First-principles data

Calculations on an H atom (of a hydroxyl; nearest O at 0.967 and 2.19 Å; its O has Zn at 2.02 Å (which has 4 O), Zn at 2.11 Å (5 O), Ga at 2.23 Å (4 O)) at interstitial H (charge -1; as a hydroxyl; nearest metals Ga at 2.5 Å, Zn at 2.5 Å, Zn at 2.5 Å, Ga at 3.0 Å and Ga at 3.0 Å) in amorphous gallium-zinc oxide (2:1 Ga:Zn) with DFT-r2SCAN (remark: such values missed their lab check, which had only other elements; a learned potential made the glass; metals trap two of the electrons; includes a lasting rearrangement of the glass) yield a ²H quadrupolar coupling constant (C_Q) of 0.299 MHz and an asymmetry parameter of the nuclear quadrupole interaction of 0.05.
With DFT-r2SCAN, we obtain for an H atom (neighbours Zn at 1.63 Å (which has 3 O), Zn at 1.77 Å (4 O); nearest O at 2.57 and 2.66 Å) at an O vacancy holding two H (charge 0; as two H on metals; the missing O was bonded to 4 Zn; nearest metals Zn at 2.0 Å, Zn at 2.1 Å, Zn at 2.4 Å, Zn at 2.8 Å and Zn at 2.9 Å) in amorphous gallium-zinc oxide (1:5 Ga:Zn) (remark: such values missed their lab check, which had only other elements; a learned potential made the glass; includes a lasting rearrangement of the glass; the sign means little, as η is near 1) a ²H quadrupolar coupling constant (C_Q) of 0.045 MHz and an asymmetry parameter of the nuclear quadrupole interaction of 0.89.
With DFT-r2SCAN, we obtain for an H atom (neighbours Ga at 1.65 Å (which has 4 O), In at 1.93 Å (5 O); nearest O at 2.41 and 2.42 Å) at interstitial H (charge -1; as H on metal; nearest metals Ga at 1.6 Å, In at 1.9 Å, Zn at 2.7 Å, Zn at 3.0 Å and Ga at 3.2 Å) in In-Ga-Zn oxide (amorphous, 2:1:3 metal atomic ratio) (remark: such values missed their lab check, which had only other elements; a learned potential made the glass; usually not the lowest form at this charge) a ²H quadrupolar coupling constant (C_Q) of 0.074 MHz and an asymmetry parameter of the nuclear quadrupole interaction of 0.20.
With HSE06 on r2SCAN geometries, we obtain for an H atom (neighbours Zn at 1.87 Å (which has 3 O), In at 2.00 Å (5 O); nearest O at 2.38 and 2.55 Å) at an O vacancy with one H 2.1 Å away (charge -1; as H on metal; the missing O was bonded to 2 In and 2 Zn; the metals nearest to the vacant site are In at 1.4 Å, Zn at 2.2 Å, Zn at 2.6 Å, Zn at 2.7 Å and In at 2.7 Å) in In-Ga-Zn oxide (amorphous, 5:1:6 metal atomic ratio) (remark: such values missed their lab check, which had only other elements; a learned potential made the glass; the structure isn't a minimum in HSE06; it may ionize in a larger cell; metals trap two of the electrons, and in HSE06 such forms are almost never as stable as charge +1) a ²H quadrupolar coupling constant (C_Q) of 0.041 MHz and an asymmetry parameter of the nuclear quadrupole interaction of 0.13.